Simulation summary

Task: estimate the DFT (r2SCAN) result for a S-on-N substitution next to a S-on-N substitution in wurtzite aluminum nitride (defect charge of 0).
Answer: q<sub>Bader</sub>(Al) for one atom 3.3 Å from the defect center 2.32 e, q<sub>Bader</sub>(N) for one atom 3.5 Å from the defect center -2.39 e, Al Bader charge (mean of 2 atoms, 3.6 Å from defect centre) 2.38 e, q<sub>Bader</sub>(Al) for one atom 3.9 Å from the defect center 2.36 e, N Bader charge (mean of 2 atoms, 4.1 Å from defect centre) -2.39 e and q<sub>Bader</sub>(N) for one atom 4.3 Å from the defect center -2.41 e

Task: estimate the r²SCAN on r²SCAN+rVV10 geometries result for a surface Al atom (bonded to 4 O; 1.9 Å below the adsorbate-free surface's top heavy atom) beside the adsorbed product of the step SiCl3* → SiCl2* + Cl* (earlier: Si2Cl6 dissociates at its bond to SiCl3; SiCl3 = trichlorosilyl) on clean α-Al<sub>2</sub>O<sub>3</sub>(0001) slab (adsorbed at an areal density of 0.73/nm²) (remark: the product may have lower forms).
Answer: Al Bader charge (ground state) 2.48 e and Bader charge of Al with the core hole (hole charge included) 2.91 e

Task: estimate the r²SCAN on r²SCAN+rVV10 geometries result for an Al atom (bonded to 3 Cl, and to O of the surface) of intact adsorbed AlCl3 on (0001) surface of β-Si<sub>3</sub>N<sub>4</sub> with OH and NH coverages of 6.0 and 6.0 nm⁻² (adsorbed at an areal density of 0.67/nm²) (remark: the surface is metastable, as it has a lower form; a bond of the surface opens).
Answer: Al Bader charge (ground state) 2.42 e, Bader charge of Al with the core hole (hole charge included) 2.67 e and increase in the adsorbate's Bader electron population with the core hole (an overestimate of the charge transfer) 0.17